Computed values

[PBEsol ΔSCF on HSE06 geometries] amorphous SiO2 capped with amorphous HfO2, Hf atom (bonded to 5 O at 1.95 to 2.16 Å and 1 H at 2.04 Å; bonded to the added H; 0.6 Å into the amorphous HfO2 from the interface) at an O vacancy with added H (charge -1; 1.5 Å into the amorphous HfO2 from the interface) in a stack (remark: atoms' shifts narrowly missed their lab check; one small model of the interface; the frozen core made Hf's shifts 21% too large in test molecules): Hf 4f core-level shift (CLS) referenced to the same atom in the defect-free cell = -0.19 eV, initial-state contribution to the Hf 4f core-level shift relative to the same atom without the defect = -0.09 eV, core-hole screening contribution to the Hf 4f shift with respect to the same atom in the absence of the defect = -0.10 eV
[PBEsol ΔSCF on HSE06 geometries] amorphous SiO2 capped with amorphous Hf0.5Zr0.5O2, Hf atom (bonded to 6 O at 1.97 to 2.17 Å; 4.0 Å from the defect's centre; 3.3 Å into the amorphous Hf0.5Zr0.5O2 from the interface) at interstitial H (charge -1; 3.0 Å into the amorphous Hf0.5Zr0.5O2 from the interface) in a stack (remark: atoms' shifts narrowly missed their lab check; one small model of the interface; the frozen core made Hf's shifts 21% too large in test molecules): Hf 4f XPS peak shift toward higher binding energy from the average position inside the amorphous Hf0.5Zr0.5O2 before the defect is introduced = -0.32 eV, initial-state component of the Hf 4f binding-energy shift, referenced to the average peak position inside the pristine a-Hf0.5Zr0.5O2 = -0.44 eV, final-state relaxation component of the hafnium 4f photoemission shift from the average line inside the amorphous Hf0.5Zr0.5O2 before the defect is introduced = 0.12 eV